First-principles data

r²SCAN run on InKTe2 [No. 140] finished: formation enthalpy = -0.54 eV per atom
r²SCAN run on GdIr2NbSb2 [No. 122] finished: mass density = 11.23 g/cm^3, cohesive energy = 5.83 eV per atom
r²SCAN run on KN3 [P2/m] finished: formation enthalpy = -0.17 eV per atom [measured: KN3 (I4/mcm): formation enthalpy = -0.33 kcal/mol]
r²SCAN+U run on KNaNi2O4 [No. 8] finished: formation enthalpy = -1.27 eV per atom
r²SCAN+U run on F6HeMn2 [No. 5] finished: formation enthalpy = -2.45 eV per atom
HSE06 run on AlCdGaTe4 [No. 82] finished: computed minimum vertical gap between the valence and conduction bands = 2.07 eV
r²SCAN run on Ti2CoNi [Fm-3m], no spin finished: modulus of rigidity = 37 GPa, Young's modulus of elasticity = 104 GPa
PBEsol+DMFT at 600 K run on BiFeO6Sr2 [No. 155], double counting: following, kelvin: 600 finished: proportion of states on the magnetic ions at the poorer edge of the DMFT band gap, defined as 0 if the gap is absent or set by a broad band = 0.0 %